Simulation summary

the reaction AlH(CH3)2* → AlH(CH3)* + CH3* on Al/Rh-terminated RhAl(110) precovered with 11.9 F per nm², 1.01 nm² cell by harmonic transition-state theory on rev-vdW-DF2 (remark: this method missed its lab check on clean surfaces' barriers; the layer has a lower arrangement that the search missed; the surface itself rearranges; may include a further rebuilding of the surface; may be too fast, as any rise to the separated fragments isn't counted) => log10 of the reaction probability per collision from the gas (300 °C, if the layer doesn't block it) 0.0
cubic C (Fd-3m), defect pair of H at an interstitial site and a substitutional Si dopant, net magnetization 1 μB (q = 0), 0 μB (q = -1), metastable geometry for q = 0 by HSE06 (remark: the pair isn't bound at some charges; such barriers missed their lab check, and real ones can be far lower) => Marcus capture barrier (electron capture at charge 0) 1.67 eV
amorphous ZnSnO3, one H2 molecule, at one cell's lowest site, centred 2.42 Å from the nearest atom of the undisturbed glass, closest contact H to O 2.18 Å by rev-vdW-DF2 on r²SCAN+rVV10 geometries (remark: not checked against measurements; a learned potential made the glass; for the intact gas, which may also react with the glass) => solution energy (from the free gas, negative if bound) 0.15 eV
GaN, defect pair of a N monovacancy and an In-on-Ga substitution, charge +3, atom: N with 3 Ga at 1.92 to 1.97 Å and 1 In at 2.07 Å, 2.1 Å from the defect by PBEsol ΔSCF on r²SCAN geometries (remark: such values missed their lab check) => core-level N 1s binding-energy shift (relative to the perfect crystal) 1.06 eV
gas-phase ligand-exchange reaction SiF4 + BBr3 → SiBrF3 + BBr2F by ωB97X-D3(BJ) => Si-Br distance (new bond in the first product) 2.16 Å, Si-Br Mayer bond order (new bond in the first product) 1.27, Hirshfeld charge on the Si in the first product 0.56 e, B-F distance (new bond in the second product) 1.31 Å, B-F Mayer bond order (new bond in the second product) 1.29, Hirshfeld charge on the B in the second product 0.20 e
amorphous In-Ga-Zn oxide (In:Ga:Zn = 3:2:1), Zn atom (bonded to 5 O; 3.56 Å from the defect) at interstitial H (charge +1; as a hydroxyl; nearest metals Ga at 2.5 Å, In at 2.6 Å, In at 2.8 Å, In at 3.1 Å and In at 3.3 Å) by r2SCAN (remark: such values missed their lab check; a learned potential made the glass) => quadrupole coupling C_Q of ⁶⁷Zn -6.7 MHz, field-gradient asymmetry η 0.78
NH2NH adsorbed on Mo(321) already carrying 3.0 (CH3)3CN adsorbates per square nanometre, 1.67 nm² of surface per periodic cell by rev-vdW-DF2 (remark: the layer rearranges into a lower form than its reference; the search may have missed a lower arrangement of the layer) => net Bader charge on the adsorbate -0.52 e, work function change on adsorption -0.19 eV, highest harmonic wavenumber of the adsorbate 3332 cm-1
TiN(111), with a full layer of NH in the places of the next N, reaction N-H* + TiBr4 → N-TiBr3* + HBr (first ligand exchange), 0.93 nm² cell by rev-vdW-DF2//r²SCAN+rVV10 (remark: r2SCAN+rVV10 missed its lab check on barriers; a higher saddle may lie on the way; a lower path may exist) => activation barrier (from the adsorbed state) 1.02 eV, transition-state energy (relative to the separated reactants) 0.07 eV, reverse barrier (from an intermediate) 1.04 eV
chlorine-terminated Ge(001)-2×1 surface, reaction SiH4(g) + Cl* → SiH3* + HCl(g) (exchange with a surface group; the two bonds swap partners) at a surface Sn atom next to Ge, cell cross-section 2.56 nm² parallel to the surface by transition-state theory on RPBE//r²SCAN+rVV10 (remark: not checked against measurements) => log10 of the rate of crossing the barrier in s⁻¹ (from the gas at 1 Torr, per free site, 300 °C) -16.2, log10 of the rate of crossing the barrier in s⁻¹ (from the gas at 1 Torr, per free site, 400 °C) -13.3, log10 of the rate of crossing the barrier in s⁻¹ (from the gas at 1 Torr, per free site, 500 °C) -11.1
reaction Ir(C2H4)2(Cp)* → Ir(C2H4)(Cp)* + C2H4* on Ir(111) precovered with 7.4 O per nm², 1.61 nm² of surface per periodic cell by harmonic transition-state theory on r²SCAN+rVV10//rev-vdW-DF2 (remark: the same calculation in rev-vdW-DF2 missed its lab check on clean surfaces' barriers; the barrier may be far too high, as the path may not begin at the reactant's lowest pose; DFT didn't follow the whole path; may be too fast, as any rise to the separated fragments isn't counted) => log10 of the forward rate constant in s⁻¹ (200 °C) -0.8, log10 of the forward rate constant in s⁻¹ (300 °C) 1.8, log10 of the forward rate constant in s⁻¹ (400 °C) 3.6
aqueous [VO(C6H4O2)(H2O)3], distorted octahedral, doublet, ligand bound by 2 phenolic O; ligand, in any protonation state: catecholate by B3LYP-D4/C-PCM with no outer waters => highest harmonic wavenumber 3837 cm-1
reactant complex of the gas-phase oxygen transfer Ir(EtCp)(CO) + N2O → IrO(EtCp)(CO) + N2, S = 1 by PW6B95-D3(BJ)//ωB97X-D3(BJ) (remark: not checked against measurements; strong spin-orbit coupling is left out) => enthalpy at 298 K relative to the separated reactants -19.9 kJ/mol
monoclinic HfO2, Ba-on-Hf substitution, charge -1, spin 1/2, about C1 symmetry, nucleus: O with 3 Hf at 2.05 to 2.12 Å, 2.66 Å from the atom with the most spin by HSE06 (remark: this charge is never the stable one) => isotropic ¹⁷O hyperfine coupling a -6.24 MHz, axial ¹⁷O hyperfine coupling b (A∥ = a + 2b) -4.14 MHz, quadrupole coupling eQVzz/h of ¹⁷O -0.74 MHz, field-gradient asymmetry η 0.78, net spin on the atom (in its Voronoi cell) 0.023 electrons, net s spin on the atom (in its PAW sphere) 0.001 electrons
orthorhombic Si2Ti (Fddd), suspended (001)-oriented film, 2.98 nm in thickness,, cell axes a, b, c in order of increasing length, atomic layers: 14, adsorbate: ordered atomic N on the top side, areal density: 5.1 atoms/nm² by r2SCAN (remark: magnetic here, unlike the bulk, perhaps spuriously) => relaxed interlayer spacing (layers 1 and 2 from the top) 2.152 Å, relaxed interlayer spacing (layers 2 and 3 from the top) 2.138 Å, relaxed interlayer spacing (layers 3 and 4 from the top) 2.129 Å
Be-segregated Cu(111)/Ru(0001) coincidence interface, preferred site, one solute per 0.72 nm², interface cell of 13:12 surface cells, relative rotation 16.1°, strain applied to Ru -2.7% and -2.7% by r2SCAN (remark: an idealized interface, with no sites tried inside the Ru) => shortest Be-Cu distance from the solute 2.33 Å, shortest Be-Ru distance from the solute 2.43 Å, Bader charge of the Be solute 1.38 e, Voronoi volume of the Be solute 11.6 Å³
CuAu-ordered GaAlAs2 (P-4m2), K on Ga's site, an ordered alloy, with the pure elements as reservoirs by r²SCAN with HSE06 band edges (remark: not converged with the cell's size; not checked against measurements) => formation energy with Fermi level in mid gap 3.09 eV, most stable charge with Fermi level in mid gap -1 e
gas-phase dissociative ionization e⁻ + Ni(MeCp)F → NiF + MeCp⁺ + 2 e⁻ by CCSD(T)//ωB97X-D3(BJ) (remark: not checked against measurements; a ground state's spin is unsure) => thermochemical threshold energy at 0 K 12.07 eV
gaseous RuHCl5 by PBE0-D3(BJ)//ωB97X-D3(BJ) (remark: the singlet is spin-contaminated, so the true gap may be twice this; spin-contaminated; a species has a lower, rearranged form) => energy of the singlet relative to the triplet 54.2 kJ/mol
cubic NZr (Fm-3m), relaxed (110)[1-10] shear, constant hydrostatic P = 8 GPa, stress and strain measured from the pressurized state by r2SCAN => strain normal to the plane (at 1.4% shear strain) 0.0 %, strain normal to the plane (at 3.5% shear strain) 0.2 %, strain normal to the plane (at 7% shear strain) 0.8 %, strain normal to the plane (at 10.5% shear strain) 1.8 %
breakdown of CH3C(O)2CC(O)O already adsorbed on rhodium (100) into CH3C(O)O* and CC(O)O* by optB88-vdW//rev-vdW-DF2 (remark: not checked against measurements) => reaction energy (each species adsorbed separately) -0.72 eV
aqueous cleavage of the Si-O bond of Si(CH3)(OH)2-OSiH3 (a cluster model of a low-k organosilicate) by H2O2 (keeping its O-O bond), 3 additional explicit water molecules, 1 M etchant, associative mechanism by r²SCAN-D4/SMD//B3LYP-D4 (remark: this method missed its lab check; the change with temperature is unreliable) => log10 of the Eyring rate per bond in s⁻¹ (80 °C, 1 mol/L of etchant) -1.4
gaseous Te(tBu)F, name: (tert-butyl)fluorotellurium by G0W0@ωB97X-D3(BJ)//ωB97X-D3(BJ) (remark: not checked against measurements) => binding energy of occupied level 14 (counted from the highest, with levels of like energy grouped) 20.3 eV, binding energy of occupied level 15 (counted from the highest, with levels of like energy grouped) 22.7 eV, binding energy of occupied level 16 (counted from the highest, with levels of like energy grouped) 25.9 eV, binding energy of occupied level 17 (counted from the highest, with levels of like energy grouped) 35.3 eV
SiO2/Al0.25Ga0.75N structure with polar interfaces, Ga dangling bond (backed by three N) (charge +1; 0.7 Å into the Al0.25Ga0.75N from the interface at the metal face (0001) of Al0.25Ga0.75N; nearest its centre are Ga at 0.0 Å, N at 1.9 Å and N at 1.9 Å) in a stack by PBEsol on HSE06 geometries (remark: atoms' shifts narrowly missed their lab check; one small model of the interface) => initial-state Ga 2p binding-energy shift caused by the defect (one atom 0.0 Å from the defect's centre) 1.35 eV, initial-state N 1s binding-energy shift caused by the defect (one atom 1.9 Å from the defect's centre, the lower in value of 2 sorts there) 0.43 eV, initial-state N 1s binding-energy shift caused by the defect (one atom 1.9 Å from the defect's centre, the higher in value of 2 sorts there) 0.70 eV, initial-state N 1s binding-energy shift caused by the defect (one atom 2.0 Å from the defect's centre) 0.97 eV, initial-state O 1s binding-energy shift caused by the defect (one atom 2.1 Å from the defect's centre) 1.77 eV, initial-state Ga 2p binding-energy shift caused by the defect (one atom 2.9 Å from the defect's centre) 1.07 eV
(111) surface of germanium with every outermost atom terminated by a single hydrogen atom, etch step (*Ge)GeH3 + HCl(g) → *GeH + GeH3Cl(g) (HCl breaking the last Ge-Ge back bond), computational cell spanning 1.25 nm² in the surface plane by transition-state theory on HSE06-D3(BJ)//r²SCAN+rVV10 with a CCSD(T) cluster correction (remark: r2SCAN+rVV10 missed its lab check on barriers) => log10 of the rate of crossing the barrier in s⁻¹ (from the gas at 1 Torr, per free site, 25 °C) -26.0, log10 of the rate of crossing the barrier in s⁻¹ (from the gas at 1 Torr, per free site, 250 °C) -13.9, log10 of the rate of crossing the barrier in s⁻¹ (from the gas at 1 Torr, per free site, 600 °C) -7.3, log10 of the rate constant of crossing the barrier in s⁻¹ (from the adsorbed state, 25 °C) -20.4, log10 of the rate constant of crossing the barrier in s⁻¹ (from the adsorbed state, 250 °C) -7.6
amorphous InGaZnO4 of low density (4.75 g/cm³), Zn atom (bonded to 3 O; 2.43 Å from the defect) at two interstitial H from a split H2 (charge 0; as one H on metal and a hydroxyl; the metals nearest to either H are In at 1.7 Å, Zn at 2.4 Å, Zn at 2.4 Å, In at 2.8 Å and Zn at 3.4 Å) by HSE06 on r²SCAN geometries (remark: such values missed their lab check; a learned potential made the glass; the structure isn't a minimum in HSE06) => quadrupole coupling C_Q of ⁶⁷Zn -53.1 MHz
α-cristobalite SiO2(101) surface with 4.9 single silanol groups per nm², O atom (in C4H10AlO3; bonded to O and C; accepting an H bond from O) of the adsorbed product of the step O-AlEt2* + O3 → O-AlEt(CH2CH2-OOOH)* (earlier: AlEt3 monomer binds at O-H and loses Et as C2H6), adsorbate coverage of 0.61 per nm² by r²SCAN on r²SCAN+rVV10 geometries (remark: the product may have lower forms; less sure, as electrons probably drifted into a level that the hole pulls down) => Bader charge of O (with the core hole, counting its charge) -0.33 e, adsorbate's gain of Bader electrons with the core hole (which overstates the charge transfer) 0.10
surface reaction CH3CCH2* → CH3C* + CH2* on θ-phase CuAl2(101) (Al/Cu termination) by RPBE//rev-vdW-DF2 => activation barrier from the adsorbed reactant 1.61 eV
vacuum-separated ZrO2 (110) slab containing 2 cation planes and constructed from the tetragonal structure (space group P42/nmc), indexed to lattice parameters 3.6, 3.6 and 5.2 Å, clean slab with relaxed in-plane lattice vectors, areas of the bulk-truncated slab by LDA on r²SCAN+rVV10 geometries (remark: not checked against measurements; the film left that phase as it relaxed, and what it became depends on the search) => excess energy per surface area (mean of both faces, relative to the crystal) 0.932 J/m², energy relative to the bulk monoclinic (P21/c) phase 823.9 meV per cation, magnitude of the difference between its faces' vacuum levels 0.00 eV
orthorhombic Sb2Se3, Re-on-Sb substitution, Wyckoff 4c, CN = 5 (Se), d_avg = 2.84 Å by DD-RSH-CAM (remark: this charge state isn't settled) => distance from the Re atom to its nearest neighbour, Se (charge +4) 2.24 Å, displacement of the Re atom from the lattice site (charge +4) 0.75 Å, distance from the Re atom to its nearest neighbour, Se (charge +3) 2.24 Å, displacement of the Re atom from the lattice site (charge +3) 0.81 Å, distance from the Re atom to its nearest neighbour, Se (charge +1) 2.37 Å, displacement of the Re atom from the lattice site (charge +1) 0.41 Å
oxygen-vacancy–hydrogen complex near the interface of an amorphous HfO2 film on amorphous SiO2, 2.0 Å from interface 1 on the amorphous HfO2 side by r2SCAN (remark: one site in one model; the glass itself may hold the carrier; includes a wider rearrangement of the stack; the same calculation in HSE06 missed its lab check) => transition level above valence band of amorphous HfO2 (+1/-1) 3.95 eV, transition level above valence band of amorphous HfO2 (-1/-3) 4.14 eV
clean In0.5Ga0.5P(110), reaction Ga(CH3)3(g) → Ga(CH3)2* + CH3* (dissociative adsorption; Ga(CH3)2 goes to the P atom and CH3 to the Ga atom) at two bonded surface atoms (bare Ga and bare P), 1.36 nm² cell by RPBE//r²SCAN+rVV10 (remark: not checked against measurements; one random arrangement of the alloy) => adsorption energy before reaction (negative if bound) 0.05 eV
gaseous Ta(NEt2), name: (diethylamido)tantalum by G0W0@ωB97X-D3(BJ)//ωB97X-D3(BJ) (remark: not checked against measurements) => binding energy of occupied level 7 (counted from the highest, with levels of like energy grouped) 12.5 eV, binding energy of occupied level 8 (counted from the highest, with levels of like energy grouped) 12.9 eV, binding energy of occupied level 9 (counted from the highest, with levels of like energy grouped) 13.3 eV, binding energy of occupied level 10 (counted from the highest, with levels of like energy grouped) 13.7 eV, binding energy of occupied level 11 (counted from the highest, with levels of like energy grouped) 14.5 eV, binding energy of occupied level 12 (counted from the highest, with levels of like energy grouped) 16.3 eV